gaseous MoF5(SMe)⁺, doublet, cation of: pentafluoro(methanethiolato)molybdenum by ωB97X-D3(BJ) → zero-point energy EZP 1.397 eV